First-principles data

threefold-coordinated Ga with a dangling bond, bonded to two As and one O, near the interface of Al₂O₃ on the cation-terminated In₀.₅Ga₀.₅As(001) surface, 0.5 Å into the In0.5Ga0.5As from interface 2, the lower cation-terminated (001) face of In0.5Ga0.5As against Al2O3, total charge -1, reaction: Ga-H + H in a bond of the channel → bare Ga + H2 / r2SCAN + harmonic transition-state theory (remark: one path at one site in one model; the bonds that change differ from those named; only H's modes are counted; no tunnelling; not checked against measurements) / forward H/D kinetic isotope effect at 125 °C: 2.5 / forward H/D kinetic isotope effect at 400 °C: 1.8 / kH/kD for the reverse reaction at 125 °C: 4.2 / kH/kD for the reverse reaction at 400 °C: 2.8
regular O atom near the interface of SiO2 on Si0.5Ge0.5(001) strained to Si, 0.3 Å into the Si0.5Ge0.5 from interface 1, total charge +1, reaction: H in a bond of the channel → H on the interface's O / r2SCAN + harmonic transition-state theory (remark: one path at one site in one model; more than one step, with one saddle converged; only H's modes are counted; no tunnelling; not checked against measurements) / forward H/D kinetic isotope effect at 125 °C: 2.7 / forward H/D kinetic isotope effect at 400 °C: 1.9 / kH/kD for the reverse reaction at 125 °C: 5.6 / kH/kD for the reverse reaction at 400 °C: 2.8
C dangling bond (backed by three Si, a C adatom over a second-layer C) near the interface of SiO2 on the polar faces of 4H-SiC (model 2), 0.5 Å into the amorphous SiO2 from interface 1, the Si face, (0001), of 4H-SiC against SiO2, total charge 0, reaction: C• + H2 → C-H + H / r2SCAN + harmonic transition-state theory (remark: one path at one site in one model; the released atom ends up bonded, not free; only H's modes are counted; no tunnelling; the same calculation in HSE06 missed its lab check) / forward H/D kinetic isotope effect at 125 °C: 3.2 / forward H/D kinetic isotope effect at 400 °C: 2.4 / kH/kD for the reverse reaction at 125 °C: 5.0 / kH/kD for the reverse reaction at 400 °C: 2.6
Ge dangling bond back-bonded to three Ge atoms near the GeO₂/Ge(001) interface, 0.9 Å into the Ge from interface 1, total charge 0, reaction: Ge• + HCl → Ge-Cl + H / r2SCAN + harmonic transition-state theory (remark: one path at one site in one model; an end point may not be fully relaxed; may include a change elsewhere in the stack; only H's modes are counted; no tunnelling; not checked against measurements) / forward H/D kinetic isotope effect at 125 °C: 3.7 / forward H/D kinetic isotope effect at 400 °C: 2.2 / kH/kD for the reverse reaction at 125 °C: 1.4 / kH/kD for the reverse reaction at 400 °C: 1.4